DFT results

crystal  space group  case  theory  remark  result
AgMg₂Pd (110) surface  P4/mmm  -  DFT (r2SCAN)  -  surface energy per unit area 1.07 J/m^2
As₄Fe₄NaSr (010) surface  Cmmm  -  DFT (r2SCAN)  -  surface energy per unit area 0.59 J/m^2
AlCu₂Zr₂  Cmmm  -  DFT (r2SCAN)  -  total magnetic moment per atom 0.00 Bohr magnetons per atom
As₂CuY  P4/nmm  -  DFT (r2SCAN)  -  mass per unit volume 6.70 g/cm3; energy relative to competing phases -22 meV atom⁻¹; energy of cohesion 4.37 eV/atom; electronic density of states at the Fermi level N(EF) 0.21 per eV per atom
AlNOZn  Pmc2₁  -  DFT (r2SCAN)  -  mass per unit volume 4.61 g/cm3; energy relative to competing phases -10 meV atom⁻¹; energy of cohesion 4.87 eV/atom
CuRh₃Ti₂ (112̄1) surface  P3̄m1  -  DFT (r2SCAN)  -  surface energy per unit area 2.36 J/m^2
ThSnSe  P4/nmm  no spin  r2SCAN+rVV10  -  cell volume per atom 26.3 Å^3/atom
Na3YSi2O7  P63  -  DFT (r2SCAN)  -  cell volume per atom 13.5 Å^3/atom
B₂C₂Mg  Pnnm  -  hybrid DFT (HSE06)  -  calculated band gap 2.25 eV
CdCu₂S₃SiTe  Cm  -  r2SCAN+rVV10  -  cell volume per atom 20.8 Å^3/atom
Co₁₂Nb₂P₇  P6̄  -  DFT (r2SCAN)  -  formation energy from the elements -0.59 eV/atom
Na2HgO2  I4/mmm  (110) surface  the study of adsorption in HSE06+D4 (starting from r2SCAN's structures)  -  adsorption energy ΔE_H calculated with HSE06+D4 -0.05 eV
BiTe₃Y₄  R3̄m  -  r2SCAN+rVV10  -  weighted surface energy γ̄ (Wulff shape) 0.63 J/m^2; proportion of the equilibrium particle surface occupied by the dominant facet type 86 %; ECS flatness 1.045; elongation of the equilibrium crystal shape 1; Wadell sphericity of the Wulff polyhedron 0.82; 5 nm particle formation energy -1.284 eV/atom
Nb₇Zn₆ (0001) surface  R3̄m  -  DFT (r2SCAN)  -  surface energy per unit area 2.14 J/m^2
NpRu₆Sc₅  Cmmm  -  DFT (r2SCAN)  the magnetic order is undecided  maximum on-site magnetic moment 2.24 μB; magnetization 0.10 T; abs((N_↑ − N_↓)/(N_↑ + N_↓)) at EF 19 %
ordered CdTe₀.₅Se₀.₂₅S₀.₂₅  I4̄  -  r2SCAN+rVV10  -  incompressibility 50 GPa
Al₁₆CoGa₈In₇O₄₈  C2  -  DFT (r2SCAN)  -  mass per unit volume 4.73 g/cm3; energy relative to competing phases 124 meV atom⁻¹; energy of cohesion 5.47 eV/atom
Ba₂₄MnO₄₀Sn₇  I4̄  -  DFT (r2SCAN)  -  shear modulus of elasticity 30 GPa; tensile modulus 74 GPa
Pr₄Rh₇Sb₆  Im3̄m  -  DFT (r2SCAN)  -  incompressibility 119 GPa
Ag₂S  Cmcm  -  DFT (r2SCAN)  -  incompressibility 35 GPa
CuAu-ordered In₀.₅Ga₀.₅Sb  P4̄m2  Mn interstitial defect  r2SCAN+rVV10, against HSE06's band edges  -  ionization energy of the deepest defect level, measured from the nearer band edge 0.11 eV
Ga4GeSb2Se  I-4  -  DFT (r2SCAN)  -  incompressibility 56 GPa
GeO₆SrTe  P312  -  the study of doping limits (r2SCAN, against HSE06's band edges)  -  depth of the n-type pinning level below the bottom of the conduction band 0.52 eV; Fermi-level limit for hole doping, measured upward from the top of the valence band 1.89 eV; minimum of the electron and hole doping limits 0.52 eV
Cd4OS3  Pmn21  -  DD-RSH-CAM with spin-orbit coupling  -  calculated band gap 2.33 eV